DFT results

amorphous SiO₂ surface bearing 4.1 OH groups per nm², reaction O-H* + SiH3(NMe2) → O-SiH3* + HNMe2 (first ligand exchange), cell cross-section 1.45 nm² parallel to the surface
functional: RPBE//r2SCAN+rVV10
remark: r2SCAN+rVV10 missed its lab check on barriers; a lower path may exist; one patch of a glass that a learned potential made
activation barrier (largest rise from a minimum to a saddle): 0.34 eV
transition-state energy (relative to the separated reactants): 0.13 eV
reverse barrier (largest rise from a minimum to a saddle): 0.54 eV

Ge(111) with every top Ge atom bearing a single H, etch step (*Ge)2GeI2 + I2(g) → (*Ge)GeI3 + *GeI (I2 breaking the Ge-Ge back bond; once the site has reacted with 1 HI), simulation cell with a 1.25 nm² cross-section parallel to the surface
functional: HSE06-D3(BJ)//r2SCAN+rVV10 with a ωB97M-V cluster correction
remark: r2SCAN+rVV10 missed its lab check on barriers; a lower path may exist; other bonds change too
activation barrier (from the adsorbed state): 1.83 eV
transition-state energy (relative to the separated reactants): 1.26 eV
overall barrier (largest rise from any state to a later one): 1.83 eV

hydroxylated m-HfO₂(001) with 7.6 bridging OH per nm², reaction O-H* + (O)2Zr(C5H5)(NMe2)* → (O)3Zr(C5H5)* + HNMe2 (later ligand exchange; following O-H* + ZrCp(NMe2)3 → O-Zr(C5H5)(NMe2)2* + HNMe2 and then O-H* + O-Zr(C5H5)(NMe2)2* → (O)2Zr(C5H5)(NMe2)* + HNMe2; the grafted Zr is bonded to three O of the surface), calculated in a cell of 1.06 square nanometers
functional: rev-vdW-DF2//r2SCAN+rVV10
remark: r2SCAN+rVV10 missed its lab check on barriers; a higher saddle may lie on the way
activation barrier: 0.76 eV
reverse barrier (from the adsorbed products): 0.32 eV

fluorinated rutile GeO₂(110) with 5.6 terminal and 5.6 bridging F per nm², etch step *GeF + HCl(g) → *GeF-Cl + H (on 1 O) (HCl splitting its H-Cl bond), computational cell spanning 1.07 nm² in the surface plane
functional: rev-vdW-DF2//r2SCAN+rVV10
remark: not checked against measurements; other bonds change too; sensitive to the slab's thickness
activation barrier (from the adsorbed state): 2.32 eV
transition-state energy (relative to the separated reactants): 2.08 eV
reverse barrier: 0.72 eV

β-Si₃N₄(0001) terminated with 6.0 NH₂ and 6.0 NH groups per nm², reaction N-H* + SiHMe3 → N-SiMe3* + H2 (first ligand exchange), calculated in a cell of 1.50 square nanometers
functional: RPBE//r2SCAN+rVV10
remark: r2SCAN+rVV10 missed its lab check on barriers
activation barrier (from the adsorbed state): 2.31 eV
transition-state energy (relative to the separated reactants): 2.49 eV
reverse barrier (from the adsorbed products): 2.38 eV
overall barrier (largest rise from any state to a later one, desorption included): 2.49 eV

(2×1)-reconstructed Si(100) surface with each dimer atom capped by a single Br, etch step (*Si)2(*SiBr)SiBr + HF(g) → (*Si)2SiBrF + *SiHBr (HF breaking the Si-Si dimer bond), computational cell spanning 1.18 nm² in the surface plane
functional: HSE06-D3(BJ)//r2SCAN+rVV10 with a ωB97M-V cluster correction
remark: r2SCAN+rVV10 missed its lab check on barriers
activation barrier (from the adsorbed state): 2.04 eV
transition-state energy (relative to the separated reactants): 1.91 eV
reverse barrier: 2.22 eV
overall barrier (largest rise from any state to a later one): 2.04 eV

W(110) with a terrace F coverage of 0.9 nm⁻², etch step *WOF2 + *F → WOF3(g) (the W is an adatom, and takes F from the terrace), simulation cell with a 1.13 nm² cross-section parallel to the surface
functional: r2SCAN+rVV10
remark: not checked against measurements; the saddle may be that of another motion
activation barrier: 0.78 eV
reverse barrier (from the adsorbed products): 0.41 eV

F-covered bixbyite In₂O₃(111) with 3.4 F atoms per nm², ligand transfer F* + HBr → Br* + HF, which hands Br to a top In atom (originally bonded to 3 O and 3 F), simulation cell with a 1.78 nm² cross-section parallel to the surface
functional: HSE06-D3(BJ)//r2SCAN+rVV10
remark: r2SCAN+rVV10 missed its lab check on barriers; a barrierless path may exist; the reagent may bind far more strongly at the surface's O
activation barrier (from the adsorbed state): 0.39 eV

hydroxylated α-Al₂O₃(0001) with 15.3 bridging OH per nm², reaction O-H* + GeMe4 → O-GeMe3* + CH4 (first ligand exchange), calculated in a cell of 1.37 square nanometers
functional: r2SCAN+rVV10
remark: this method missed its lab check on barriers
activation barrier (from the adsorbed state): 2.49 eV
transition-state energy (relative to the separated reactants): 2.03 eV
reverse barrier (from the adsorbed products): 1.55 eV
overall barrier (largest rise from any state to a later one, desorption included): 2.49 eV

amorphous Si2N2O with 1.7 NH2, 3.4 OH and 3.4 NH per nm², etch step (*NH)2(*O)SiF + H2O(g) → (*NH)2SiF(OH) + *OH (H2O breaking the Si-O back bond), at the Si that starts bonded to F at 1.59, O at 1.64, N at 1.69 and N at 1.71 Å, whose 1.64 Å bond breaks, 1.18 nm² cell
functional: r2SCAN+rVV10
remark: this method missed its lab check on barriers; a lower path may exist; its edge-sharing tetrahedra may be unusually reactive; one patch of a glass that a learned potential made; one site of one small amorphous model; the surface is metastable, as it has a lower form
activation barrier (from the adsorbed state): 1.95 eV
transition-state energy (relative to the separated reactants): 1.37 eV
reverse barrier: 1.97 eV

hydrogen-covered Si(001) with a (2×1) reconstruction, reaction CH3(g) + H* → CH4(g) (abstraction by a radical) at a surface Ge atom next to Si, calculated in a cell of 2.36 square nanometers
functional: RPBE//r2SCAN+rVV10
remark: r2SCAN+rVV10 missed its lab check on barriers
activation barrier (from the adsorbed state): -0.10 eV
transition-state energy (relative to the separated reactants): 0.04 eV
reverse barrier (from the adsorbed products): 1.54 eV
overall barrier (largest rise from any state to a later one, desorption included): 0.13 eV

fluorinated wurtzite ZnO(10-10), with 11.9 F per nm², ligand transfer F* + Al(NMe2)3 → NMe2* + AlF(NMe2)2, which hands NMe2 to a top Zn atom (originally bonded to 4 F and 1 O), 1.34 nm² cell
functional: rev-vdW-DF2//r2SCAN+rVV10
remark: r2SCAN+rVV10 missed its lab check on barriers; a lower path may exist; its electronic state is in doubt; the surface is metastable, as it has a lower form
activation barrier (from the adsorbed state): 0.86 eV
transition-state energy (relative to the separated reactants): -1.50 eV
reverse barrier (from the adsorbed products): 0.99 eV